First-principles data

We ran HSE06 on a random alloy of BaMo0.75Zr0.25O3 [P4/mmm] and found that its calculated band gap is 1.1 eV. We ran r2SCAN+rVV10 on Cu2In2Te3S [#5] and found that its calculated band gap is 0.4 eV. We ran r2SCAN+rVV10 on BaLaIr [#166] and found that its calculated band gap is 0.0 eV. When a random solid solution of Y0.5Sc1.5Si2O7 [#12] is calculated with HSE06, the calculated band gap is 6.4 eV.